Calculated properties

| compound | space group | system | method | remark | result |
|---|---|---|---|---|---|
| ZrTaC2 | Pmm2 | -2.25% biaxial strain in the (001) plane | SevenNet-l3i5 (machine-learned potential) | - | average volume per atom 12 Å³ per atom |
| ZrHf3Si8 | Cm | - | SevenNet-l3i5 (machine-learned potential) | - | E$_{form}$ -0.6 eV per atom |
| SrSnTi$_2$O$_6$ | Amm2, No. 38 | - | PBE | - | electron effective mass 0.93 m₀ |
| CdMnS$_2$ | Cm, No. 8 | - | PET-OMat-S+D3(BJ) (machine-learned potential) | without LO-TO splitting | ω$_{max}$(Γ) 312 1/cm |